DFT results

We ran LDA on AlNbAs2Cl2 (No. 10) (remark: doubtful: it includes the strain energy of another functional's geometry) and found that its ΔH_f is -0.60 eV/atom.